Computed values

non-crystalline InGaZnO4 formed by cooling at 270 kelvin per picosecond, Ga atom (bonded to 5 O; to 4 O without the defect; 3.24 Å from the defect) at interstitial H (charge -1; as a hydroxyl; nearest metals Zn at 2.3 Å, In at 2.5 Å, In at 2.6 Å, In at 2.7 Å and In at 2.9 Å) by HSE06 on r2SCAN geometries (remark: such values missed their lab check; a learned potential made the glass; metals trap two of the electrons, and in HSE06 such forms are almost never as stable as charge +1) => C_Q(⁷¹Ga) -23.9 MHz
Ga2O3 with an amorphous structure, Ga atom (with a share of the trapped electrons; neighbours O at 1.89, 1.95 and 1.96 Å; nearest metal Ga at 2.42 Å; 3.6 Å from the defect) at interstitial H (charge -1; as a hydroxyl; nearest metals Ga at 2.6 Å, Ga at 2.6 Å, Ga at 2.8 Å, Ga at 2.9 Å and Ga at 3.1 Å) by r2SCAN meta-GGA (remark: such values missed their lab check; a learned potential made the glass; metals trap two of the electrons, and in HSE06 such forms are almost never as stable as charge +1; includes a lasting rearrangement of the glass) => C_Q(⁷¹Ga) -26.3 MHz, electric-field-gradient (EFG) asymmetry η 0.38
amorphous Ga-Zn-O with Ga:Zn = 1:1, Ga atom (bonded to 4 O at 1.81 to 1.90 Å), defect-free, quenched sample 2 by r2SCAN meta-GGA (remark: such values missed their lab check; a learned potential made the glass) => C_Q(⁷¹Ga) 24.5 MHz, electric-field-gradient (EFG) asymmetry η 0.47
amorphous multicomponent oxide with In, Ga and Zn cations in a mole ratio of 4:2:3, Ga atom (bonded to 5 O; 3.88 Å from the defect) at interstitial H (charge -1; as H on metal; nearest metals In at 1.7 Å, In at 2.4 Å, In at 3.1 Å, Zn at 3.3 Å and Zn at 3.6 Å) by HSE06 on r2SCAN geometries (remark: such values missed their lab check; a learned potential made the glass; usually not the lowest form at this charge) => C_Q(⁷¹Ga) 14.2 MHz